{"formula": "amorphous SiO2 with a surface OH concentration of 4.1 × 10¹⁴ cm⁻²", "case": "etch step (*O)2Si(OH)2 + H2O(g) → (*O)Si(OH)3 + *OH (H2O breaking the Si-O back bond; once the site has reacted with 1 H2O), Si site with initial Si-O bond lengths of 1.62, 1.63, 1.63 and 1.64 Å, cleavage of the 1.63 Å bond, 1.45 nm² surface cell", "xc": "r²SCAN+rVV10", "remark": "one patch of a glass that a learned potential made; one site of one small amorphous model; the surface is metastable, as it has a lower form; charges from the smooth valence density", "net charge of the gas-derived atoms at the transition state from Bader analysis [e]": -0.04, "net Bader charge on the atoms originating from the gas, with the products adsorbed [e]": -0.09}